{"compound": "PbCa2I6", "space_group": "#162", "method": "PBEsol+D3(BJ)", "remark": "doubtful", "conduction-band effective mass [m_0]": 0.55}
{"compound": "SnReS4", "space_group": "C2/m", "system": "at 6 GPa", "method": "r2SCAN+rVV10", "unit-cell edge length a [angstrom]": 11.88, "unit-cell edge length b [angstrom]": 3.313, "unit cell dimension c [angstrom]": 6.416, "mass density [g/cm3]": 6.572, "⟨dNN⟩ [angstrom]": 2.390, "shortest Re nearest-neighbour distance [angstrom]": 2.333}
{"compound": "Ga5N2P2Sb", "space_group": "#119", "method": "r²SCAN", "mean atomic volume [Å³ per atom]": 17.8}
{"compound": "InBi (indium bismuthide)", "space_group": "#187", "method": "HISS+SOC", "electronic DOS in a window of about ±0.2 eV centered on the Fermi energy [states/eV per atom]": 0.493, "mean Fermi speed [10⁵ m/s]": 10.14}
{"compound": "monoclinic lanthanum dititanate", "method": "SCAN+rVV10", "remark": "doubtful: it includes the strain energy of another functional's geometry", "E_f [eV/atom]": -3.79}
{"compound": "TiSiSe", "space_group": "#129", "method": "PET-OMAD-S (machine-learned potential)", "remark": "without LO-TO splitting", "highest Γ-point phonon frequency [cm-1]": 405}
{"compound": "CaTlF3", "space_group": "#221", "method": "MS1", "energy at which optical absorption first reaches 10 per micrometre [eV]": 4.995, "reflectivity at 589 nm [%]": 7.232, "real part of the complex refractive index at 589 nm": 1.736, "optical constant k at λ = 589 nm": 0.000, "real part of the complex refractive index at 193 nm": 1.986, "optical constant k at λ = 193 nm": 0.900}
{"compound": "NiLi2Sr", "space_group": "#63", "method": "GGA-PBEsol", "electronic DOS in a window of about ±0.2 eV centered on the Fermi energy [states/eV per atom]": 0.427, "GH [GPa]": 14.81, "E_Hill [GPa]": 37.53, "Poisson's ratio from the Hill-averaged bulk and shear moduli": 0.267, "longitudinal wave speed cL in a polycrystal [km/s]": 3.883, "vt (polycrystal) [km/s]": 2.188}
{"compound": "Zn2Ag2Sr3Sb4", "space_group": "#164", "method": "GGA-PBEsol", "E_f [eV/atom]": -0.62}
{"compound": "InLuSr2Te4", "space_group": "#10", "system": "at the lattice parameters of Sr2LaInTe4", "method": "GGA-PBEsol", "calculated direct gap Eg,dir [eV]": 0.668}
{"compound": "MnBiCu2Se4", "space_group": "#121", "system": "at the lattice parameters of Cu2InMnSe4", "method": "GGA-PBEsol", "total magnetic moment per atom [μB/atom]": 0.50}
{"compound": "Ti3WHfC5", "space_group": "#160", "system": "at a pressure of 4 GPa", "method": "r²SCAN", "volumetric strain [%]": -1.379}
{"compound": "Pt2Co", "space_group": "#139", "system": "biaxially strained by +2% in the (001) plane", "method": "GGA-PBEsol", "electronic DOS in a window of about ±0.2 eV centered on the Fermi energy [states/eV per atom]": 0.980, "mean Fermi speed [10⁵ m/s]": 4.059, "spin polarization near EF [%]": -49.81, "maximum local spin moment [μ_B]": 1.958, "direction-averaged in-plane stress σip (positive for tension) [GPa]": 6.798}
{"compound": "TaTiO4", "space_group": "#30", "method": "r²SCAN", "remark": "doubtful: the run may have ended in a false, metastable or unconverged electronic or spin state", "electronic DOS in a window of about ±0.4 eV centered on the Fermi energy [states/eV per atom]": 0.450, "spin polarization near EF [%]": 95.39}
{"compound": "IrNi2Sn", "space_group": "P4/mmm", "method": "PET-OMat-S (machine-learned potential)", "E_f [eV/atom]": -0.11}
{"compound": "RhNiCu3Al5", "space_group": "P4mm", "system": "+2% biaxial strain in the (100) plane", "method": "HSE", "electronic DOS in a window of about ±0.2 eV centered on the Fermi energy [states/eV per atom]": 0.210, "strain energy [meV atom⁻¹]": 2.929, "direction-averaged in-plane stress σip (positive for tension) [GPa]": 2.452}